single Ti adatom on Ta(110) with both in-plane lattice constants reduced by 1.5%; r²SCAN+rVV10 (remark: functionals disagree on its spin); distance to the nearest Ta atom (at its lowest site) 2.64 Å; height above the clean surface's outermost atom (at its lowest site) 2.00 Å; Bader charge (at its lowest site) 0.56 e; magnitude of its Hirshfeld spin moment (at its lowest site) 1.64 μB